Simulation summary

With r2SCAN on r2SCAN+rVV10 geometries, we obtain for a Ru atom (bonded to 5 O, and to 2 Mo of the surface) of intact adsorbed Ru(acac)3 on uncovered (110) face of molybdenum (surface concentration Γ = 0.65 nm⁻²) (remark: partly dissociated, with a bond stretched by over 18%; at best metastable, as a reacted form is lower) a ground-state partial charge on Ru from Bader analysis of 0.84 e, a QTAIM charge of Ru in the presence of the core hole, including the hole's charge of 0.56 e and an extra electrons in the adsorbate's Bader volumes with the core hole relative to the ground state (overestimate of charge transfer) of 1.04.
With r2SCAN on r2SCAN+rVV10 geometries, we obtain for a surface Ru atom (bonded to 9 Ru, and to N of the adsorbate; 1.2 Å below the adsorbate-free surface's top heavy atom) beside intact adsorbed MeNH2 on O-precovered Ru(0001) (0.25 ML, hcp sites, 2×2) (surface concentration Γ = 0.99 nm⁻²) a ground-state partial charge on Ru from Bader analysis of 0.14 e and a QTAIM charge of Ru in the presence of the core hole, including the hole's charge of -0.16 e.
With r2SCAN on r2SCAN+rVV10 geometries, we obtain for a Ru atom (in a molecule with no bond to the surface; bonded to 10 C) of intact adsorbed RuCp2 on OH-terminated amorphous Al2O3 (7.2 OH nm⁻²) (surface concentration Γ = 0.90 nm⁻²) (remark: one small patch, and a learned potential made the glass; the surface is metastable, as it has a lower form) a ground-state partial charge on Ru from Bader analysis of 0.60 e, a QTAIM charge of Ru in the presence of the core hole, including the hole's charge of 0.39 e and an extra electrons in the adsorbate's Bader volumes with the core hole relative to the ground state (overestimate of charge transfer) of 0.06.
With r2SCAN, we obtain for Ru on Ag's site in Ag [Fm-3m] a Bader charge on Ru of 0.06 e, a μ(Ru) of 1.64 Bohr magnetons, a defect relaxation volume of -2.9 Å³ and a closest Ru-Ag contact of 2.88 Å.
With r2SCAN on r2SCAN+rVV10 geometries, we obtain for a Ru atom (in O2Ru; bonded to 2 O, and to Cl of the surface) of reacted RuO4 (split into ClO2Ru (with Cl from the slab, on Si) and 2 × O (on Si)) on fully Cl-covered Si(111) (one terminal Cl per top Si) (surface concentration Γ = 0.87 nm⁻²) (remark: other products may be lower; less sure, as electrons probably drifted into a level that the hole pulls down) a QTAIM charge of Ru in the presence of the core hole, including the hole's charge of 1.10 e and an extra electrons in the adsorbate's Bader volumes with the core hole relative to the ground state (overestimate of charge transfer) of 0.96.
Calculations on cleavage through a sheet of Ru on Cu sites in the (100) plane of cubic Cu [Fm-3m, #225] (1 Ru per 4 primitive in-plane unit cells (planar density 3.92 × 10¹⁴ cm⁻²), electrically neutral cell, fracture plane between layers 1.79 Å apart, Ru inside the crystal before fracture) with r2SCAN yield a Bader charge on Ru of -0.26 e and a closest Ru-Cu contact of 2.527 Å.